Formula  Space group  System  Functional  Remark  Result
hexagonal Ru  P6<sub>3</sub>/mmc  Br hopping between interstitial positions, at the highest saddle for diffusion in three dimensions, Br next to 5 Ru, host Ru displaced off the lattice sites  DFT (r2SCAN)  -  Br Bader charge -0.23 e; Bader atomic volume of bromine 13.0 Å3
uncovered (110) face of molybdenum  -  Br atom (bonded to 3 Mo of the surface) of reacted HBr (split into Br (on Mo) and H (on Mo)), coverage 0.89 per nm²  r²SCAN on r²SCAN+rVV10 geometries  other products may be lower  net Bader charge of the bromine atom in the ground state -0.56 e; q<sub>Bader</sub>(Br) with the core hole (hole charge included) -0.07 e; core-hole-induced increase in the adsorbate's Bader electron count (overestimates CT) 0.52
uncovered (111) face of copper  -  Br atom (bonded to Hf, and to 2 Cu of the surface; one of 2 alike) of intact adsorbed HfBr4, coverage 1.14 per nm²  r²SCAN on r²SCAN+rVV10 geometries  -  net Bader charge of the bromine atom in the ground state -0.56 e; q<sub>Bader</sub>(Br) with the core hole (hole charge included) -0.01 e; core-hole-induced increase in the adsorbate's Bader electron count (overestimates CT) 0.63
clean c-TaN(100) with a distorted structure  -  Br atom (bonded to Ta of the surface) of reacted HBr (split into Br (on Ta) and H (on Ta)), coverage 0.65 per nm²  r²SCAN on r²SCAN+rVV10 geometries  the thin slab distorts; the surface is metastable, as it has a lower form; other products may be lower  net Bader charge of the bromine atom in the ground state -0.63 e; q<sub>Bader</sub>(Br) with the core hole (hole charge included) 0.01 e; core-hole-induced increase in the adsorbate's Bader electron count (overestimates CT) 0.36
tetragonal Al<sub>2</sub>Cu  I4/mcm  Br bound to the Al vacancy, Br next to 6 Al and 4 Cu  DFT (r2SCAN)  -  Br Bader charge -0.96 e; Bader atomic volume of bromine 23.9 Å3
hydroxylated α-Al<sub>2</sub>O<sub>3</sub>(0001) surface with 15.3 bridging OH groups per nm²  -  Br atom (bonded to B; accepting 2 H bonds from O; one of 3 alike) of intact adsorbed BBr3, coverage 0.73 per nm²  r²SCAN on r²SCAN+rVV10 geometries  a bond of the surface opens  net Bader charge of the bromine atom in the ground state -0.58 e; q<sub>Bader</sub>(Br) with the core hole (hole charge included) 0.09 e; core-hole-induced increase in the adsorbate's Bader electron count (overestimates CT) 0.14; highest minus lowest initial-state Br 3d5/2 core-level shift (CLS) among like atoms 0.20 eV